Relaxed structures from a DFT study of atomic O adsorbed on Al/Co-terminated CoAl(110) precovered with 6.6 AlCl per nm²

They can include metastable forms and reference structures, such as a clean host or a free molecule. Learned potentials proposed many of the starting structures, and made any amorphous part.

A slab (Al38Cl6Co32O), relaxed in rev-vdW-DF2 with the first 32 atoms held:
77
Lattice="9.8332 0 0 -3.2777 9.2708 0 0 0 22.5" pbc="T T F"
Al 0 0 6
Co 2.458 0 6
Al 4.917 0 6
Co 7.375 0 6
Co -0.819 2.318 6
Al 1.639 2.318 6
Co 4.097 2.318 6
Al 6.555 2.318 6
Al -1.639 4.635 6
Co 0.819 4.635 6
Al 3.278 4.635 6
Co 5.736 4.635 6
Co -2.458 6.953 6
Al 0 6.953 6
Co 2.458 6.953 6
Al 4.917 6.953 6
Co 0.819 1.159 8.007
Al 3.278 1.159 8.007
Co 5.736 1.159 8.007
Al 8.194 1.159 8.007
Al 0 3.477 8.007
Co 2.458 3.477 8.007
Al 4.917 3.477 8.007
Co 7.375 3.477 8.007
Co -0.819 5.794 8.007
Al 1.639 5.794 8.007
Co 4.097 5.794 8.007
Al 6.555 5.794 8.007
Al -1.639 8.112 8.007
Co 0.819 8.112 8.007
Al 3.278 8.112 8.007
Co 5.736 8.112 8.007
Al 0.004 0.01 10.037
Co 2.432 0.009 9.998
Al 4.921 0.004 9.976
Co -0.794 2.336 10.023
Al 1.631 2.333 10.046
Co 4.101 2.315 9.967
Al 6.554 2.313 9.976
Co 0.833 4.626 10.039
Al 3.261 4.638 10.046
Al -1.633 4.657 10.012
Co 5.719 4.657 9.998
Al -0.019 6.941 10.012
Co 2.45 6.923 10.023
Al 4.908 6.946 10.037
Co 7.345 6.974 10.041
Co 4.102 9.267 9.986
Al 3.313 1.14 11.926
Al 8.164 1.179 11.937
Al 4.946 3.449 11.926
Co 7.34 3.455 11.913
Al 3.248 8.134 11.938
Co 0.828 8.153 11.913
Co -0.908 5.857 11.962
Co 5.742 1.155 12.07
Co 2.568 3.399 12.1
Al 6.554 5.76 12.099
Al -1.607 8.125 12.099
Co 5.691 8.144 12.11
Co 0.809 1.188 12.18
Al -0.067 3.506 12.221
Al 1.589 5.848 12.221
Co 4.066 5.795 12.18
O 0.299 5.004 13.198
Al 6.669 2.463 13.888
Al 1.54 9.115 13.888
Al 9.624 0.14 14.03
Al 1.894 2.161 14.04
Al 3.511 4.447 14.04
Al 4.715 7.104 14.03
Cl 3.308 0.719 15.434
Cl 8.192 1.561 15.427
Cl 5.341 3.595 15.434
Cl 2.898 7.98 15.426
Cl 1.978 3.816 15.719
Cl 6.288 7.721 15.69

A slab (Al38Cl6Co32O), relaxed in rev-vdW-DF2 with the first 32 atoms held:
77
Lattice="9.8332 0 0 -3.2777 9.2708 0 0 0 22.5" pbc="T T F"
Al 0 0 6
Co 2.458 0 6
Al 4.917 0 6
Co 7.375 0 6
Co -0.819 2.318 6
Al 1.639 2.318 6
Co 4.097 2.318 6
Al 6.555 2.318 6
Al -1.639 4.635 6
Co 0.819 4.635 6
Al 3.278 4.635 6
Co 5.736 4.635 6
Co -2.458 6.953 6
Al 0 6.953 6
Co 2.458 6.953 6
Al 4.917 6.953 6
Co 0.819 1.159 8.007
Al 3.278 1.159 8.007
Co 5.736 1.159 8.007
Al 8.194 1.159 8.007
Al 0 3.477 8.007
Co 2.458 3.477 8.007
Al 4.917 3.477 8.007
Co 7.375 3.477 8.007
Co -0.819 5.794 8.007
Al 1.639 5.794 8.007
Co 4.097 5.794 8.007
Al 6.555 5.794 8.007
Al -1.639 8.112 8.007
Co 0.819 8.112 8.007
Al 3.278 8.112 8.007
Co 5.736 8.112 8.007
Co 2.428 0.014 10.046
Co -0.796 2.317 10.008
Al 1.647 2.321 10.049
Co 4.073 2.33 9.993
Al 6.565 2.326 9.97
Al -1.636 4.631 9.987
Co 0.844 4.644 10.046
Al 3.268 4.649 10.039
Co 5.748 4.64 9.979
Co 2.464 6.941 10.035
Al 0.001 6.968 10.008
Al 4.892 6.953 10.028
Co 7.35 6.967 10.005
Al 1.621 9.262 10.008
Co 4.082 9.251 10
Al 6.549 9.264 10.027
Co 5.754 1.22 11.909
Al 8.16 1.168 11.926
Al 4.958 3.461 11.917
Co -0.847 5.773 11.923
Al 0.006 3.473 12.002
Al 6.574 5.789 11.986
Co 0.72 8.164 11.954
Al 3.344 1.165 12.068
Co 7.399 3.476 12.065
Co 4.194 5.721 12.08
Al -1.659 8.056 12.097
Co 5.649 8.123 12.085
Co 0.803 1.123 12.176
Co 2.467 3.51 12.195
Al 1.579 5.823 12.231
Al 3.199 8.193 12.178
O 1.936 7.336 13.191
Al 6.481 2.182 13.885
Al -1.501 4.769 13.858
Al 9.58 0.075 14.014
Al 1.654 2.278 14.004
Al 3.567 4.496 14.034
Al 4.95 6.904 13.986
Cl 7.896 1.133 15.408
Cl 5.08 3.19 15.427
Cl 6.534 7.692 15.618
Cl 3.512 6.109 15.702
Cl -1.219 4.714 15.955
Cl 1.661 2.07 16.128

A slab (Al38Cl6Co32O), relaxed in rev-vdW-DF2 with the first 32 atoms held:
77
Lattice="9.8332 0 0 -3.2777 9.2708 0 0 0 22.5" pbc="T T F"
Al 0 0 6
Co 2.458 0 6
Al 4.917 0 6
Co 7.375 0 6
Co -0.819 2.318 6
Al 1.639 2.318 6
Co 4.097 2.318 6
Al 6.555 2.318 6
Al -1.639 4.635 6
Co 0.819 4.635 6
Al 3.278 4.635 6
Co 5.736 4.635 6
Co -2.458 6.953 6
Al 0 6.953 6
Co 2.458 6.953 6
Al 4.917 6.953 6
Co 0.819 1.159 8.007
Al 3.278 1.159 8.007
Co 5.736 1.159 8.007
Al 8.194 1.159 8.007
Al 0 3.477 8.007
Co 2.458 3.477 8.007
Al 4.917 3.477 8.007
Co 7.375 3.477 8.007
Co -0.819 5.794 8.007
Al 1.639 5.794 8.007
Co 4.097 5.794 8.007
Al 6.555 5.794 8.007
Al -1.639 8.112 8.007
Co 0.819 8.112 8.007
Al 3.278 8.112 8.007
Co 5.736 8.112 8.007
Co 2.449 0.019 10.015
Al 4.921 0.009 9.984
Al 9.824 0.011 10.03
Al 1.623 2.325 10.022
Co 4.074 2.339 10.032
Al 6.527 2.289 10.031
Co 9.001 2.299 10.008
Al 3.279 4.638 10.031
Co 5.709 4.627 10.011
Al 8.187 4.643 9.984
Co 0.811 4.651 9.988
Al 4.924 6.944 10.019
Co -2.455 6.962 9.993
Al 0.009 6.975 10.008
Co 2.49 6.966 10.027
Co 4.117 9.241 10.047
Al -0.041 3.51 11.932
Co 7.382 3.508 11.946
Al 1.601 5.821 11.928
Al 6.574 5.782 11.933
Al -1.63 8.115 11.948
Co 5.571 1.087 12.012
Co 0.793 8.214 12.044
Al 3.192 1.221 12.063
Al 8.114 1.211 12.087
Al 4.958 3.431 12.119
Co 2.394 3.525 12.105
Co -0.822 5.816 12.089
Al 3.369 8.06 12.101
Co 5.785 8.096 12.098
Co 0.771 1.184 12.16
Co 4.101 5.764 12.15
O 2.242 8.848 13.229
Al 8.073 4.488 13.91
Al -0.008 7.023 13.943
Al 1.406 2.489 14.031
Al 3.066 4.784 14.02
Al 5.123 6.809 14.022
Al -3.127 9.15 14.024
Cl -0.395 3.381 15.448
Cl 6.566 5.405 15.441
Cl 1.621 6.259 15.387
Cl -1.254 8.267 15.435
Cl 2.984 3.112 15.689
Cl 5.166 8.506 15.679

A slab (Al38Cl6Co32), relaxed in rev-vdW-DF2 with the first 32 atoms held:
76
Lattice="9.8332 0 0 -3.2777 9.2708 0 0 0 22.5" pbc="T T F"
Al 0 0 6
Co 2.458 0 6
Al 4.917 0 6
Co 7.375 0 6
Co -0.819 2.318 6
Al 1.639 2.318 6
Co 4.097 2.318 6
Al 6.555 2.318 6
Al -1.639 4.635 6
Co 0.819 4.635 6
Al 3.278 4.635 6
Co 5.736 4.635 6
Co -2.458 6.953 6
Al 0 6.953 6
Co 2.458 6.953 6
Al 4.917 6.953 6
Co 0.819 1.159 8.007
Al 3.278 1.159 8.007
Co 5.736 1.159 8.007
Al 8.194 1.159 8.007
Al 0 3.477 8.007
Co 2.458 3.477 8.007
Al 4.917 3.477 8.007
Co 7.375 3.477 8.007
Co -0.819 5.794 8.007
Al 1.639 5.794 8.007
Co 4.097 5.794 8.007
Al 6.555 5.794 8.007
Al -1.639 8.112 8.007
Co 0.819 8.112 8.007
Al 3.278 8.112 8.007
Co 5.736 8.112 8.007
Co -0.795 2.319 10.008
Al 1.632 2.319 10.037
Co 4.096 2.319 9.984
Al 6.557 2.318 9.991
Co 0.848 4.616 10.031
Al 3.275 4.641 10.037
Al -1.627 4.651 10.009
Co 5.73 4.658 10.008
Al -0.011 6.936 10.009
Co 2.465 6.93 10.008
Al 4.921 6.946 10.037
Co 7.348 6.972 10.031
Al -3.27 9.269 10.037
Co -0.842 9.269 10.008
Al 1.639 9.27 9.991
Co 4.1 9.269 9.985
Al 3.303 1.144 11.937
Al 8.171 1.172 11.937
Al 4.939 3.457 11.937
Co 7.364 3.459 11.949
Co -0.818 5.794 11.948
Co 0.832 8.128 11.949
Al 3.257 8.13 11.937
Co 5.737 1.158 12.082
Al -0.051 3.51 12.124
Co 2.492 3.453 12.112
Al 1.591 5.831 12.124
Al 6.606 5.755 12.123
Al -1.585 8.078 12.123
Co 5.705 8.134 12.111
Co 0.821 1.158 12.163
Co 4.098 5.794 12.163
Al 6.657 2.457 13.907
Al 1.541 9.13 13.907
Al 9.632 0.134 14.029
Al 1.844 2.181 14.03
Al 3.476 4.487 14.03
Al 4.724 7.099 14.029
Cl 3.293 0.754 15.433
Cl 8.181 1.56 15.433
Cl 5.303 3.597 15.433
Cl 2.894 7.99 15.433
Cl 1.913 3.862 15.698
Cl 6.288 7.721 15.696
